First-principles data

| formula | space group | functional | remark | average electron effective mass [m_0] |
|---|---|---|---|---|
| LiYSe2 | P3m1, trigonal | r²SCAN | - | 0.81 |
| CsRbK2Au2P2 | Pm, monoclinic | MS2 | - | 0.30 |
| Li2AlInSeS3 | P1, triclinic | optB88-vdW | - | 0.34 |
| Cs3Au2I | Immm | LDA | - | 0.44 |
| Al2Ga2AsSb3 | Pmm2, orthorhombic | TPSS | - | 0.12 |
| GaAl6Sb7 | I-4m2, tetragonal | GGA-PBEsol | - | 0.15 |
| K2Cd2F4BrCl | I4mm, tetragonal | GGA-PBEsol | - | 0.41 |
| IrTaO4 | I41md, tetragonal | HSE | - | 2.21 |
| Na2InBiCl6 | R3, rhombohedral | GGA-PBEsol | doubtful | 1.24 |
| BaSr3S4 | Cmmm, orthorhombic | HSE | doubtful | 0.42 |
| La2SnSe4 | C2/m | GGA-PBEsol | - | 0.50 |
| Pb6S2TeSe3 | Amm2 | TPSS | - | 0.31 |
| AlNbO4 (aluminium niobate) | I41md, tetragonal | AM05 | - | 1.51 |
| Ca2BiTaO6 | R-3, rhombohedral | r²SCAN | - | 0.84 |
| Pb5SSe3Te | R3m, rhombohedral | r²SCAN | doubtful | 0.15 |
| CdBe3S2Te2 | Pm, monoclinic | GGA-PBEsol | - | 0.23 |
| YCuOSe | P4/nmm, tetragonal | r²SCAN | - | 0.28 |
| KCuTe | P-6m2, hexagonal | GGA-PBEsol | - | 0.10 |
| CaHfIrAl | F-43m, cubic | r²SCAN | - | 0.84 |
| K2LuInO4 | P2/m, monoclinic | r2SCAN+D3(BJ) | - | 0.35 |
| Ca3STe2 | I4/mmm | WC | doubtful | 0.36 |
| BaAl2S4 | I422 | LDA | - | 0.58 |
| RbMg4Sb3 | P4/mmm, tetragonal | TASK | - | 0.40 |
| Li2HgSiSe3Te | Cm, monoclinic | r²SCAN | - | 0.18 |